When the Zn$_\text{Si}$–Zn$_\text{Si}$ complex in diamond cubic Si (space group Fd-3m, No. 227) (charge +1, spin 1/2, about C2h symmetry, nucleus: Si with 4 Si at 2.35 to 2.36 Å, 3.79 Å from the atom with the most spin, mean of 4 alike) is calculated with HSE06 (remark: probably depends on the cell's size; sensitive to the k-mesh), the N↑ − N↓ in the atom's Voronoi cell is 0.017 electrons, the N$_s$↑ − N$_s$↓ in the atom's PAW sphere is 0.001 electrons, the p-orbital spin population in the atom's PAW sphere is 0.008 electrons and the d-projected spin magnetization within the atom's PAW sphere is 0.001 electrons. We ran PBEsol on HSE06 geometries on the C$_\text{i}$ defect in 4H-CSi (space group P6$_3$mc, No. 186) (4H polytype, charge +1, spin 1/2, about C1 symmetry, nucleus: Si with 4 C at 1.83 to 1.88 Å, 2.58 Å from the atom with the most spin, mean of 2 alike) and found that its N↑ − N↓ in the atom's Voronoi cell is 0.036 electrons.